Computed values

Crystal & Symmetry & Method & Density [g/cm^3] \\
\hline
Mn$_3$VO$_6$ & P1, No. 1 & r2SCAN+U & 4.85 \\